r2SCAN gives Lu5CdSc5SiO18 (space group Pc) a density of 6.74 g/cm³, an energy above competing phases of 94 meV/atom and a cohesive energy of 6.82 eV/atom.
r2SCAN+rVV10 predicts that a Hg10GeTcSe4S8(110) slab (space group #1) (remark: perhaps lowered by a distortion) has a surface energy of 0.30 J/m².
r2SCAN predicts that CsMgTaO4 (space group #82) has a formation energy of -2.83 eV per atom.
r2SCAN predicts that Zr3CCl8 (space group #69) has a volume of 37.1 Å³ per atom.
r2SCAN+rVV10 predicts that CaLaAsTe (space group #160) has a calculated band gap of 1.04 eV.
r2SCAN predicts that a Zn2GaAlAs2S2(100) slab (space group #6) has a surface energy of 0.47 J/m².
r2SCAN gives Mn9Al (space group #129) (element: Al) a surface energy of the lowest termination of the easiest face of 1.20 J/m², a work function of the lowest termination of the easiest face of 3.84 eV and a share of Al in the easiest face as seen from above of 82 %.
r2SCAN+rVV10 predicts that Rb3Ca2F7 (space group #139) has a density of 3.53 g/cm³, an energy above competing phases of 5 meV/atom and a cohesive energy of 4.71 eV/atom.